First-principles data

| compound | case | theory | strain energy [meV atom⁻¹] | uniaxial stress (tension positive) [GPa] |
|---|---|---|---|---|
| ZnO | +1% uniaxial strain along [1-100] | Tersoff (force field) | 0.461 | 1.202 |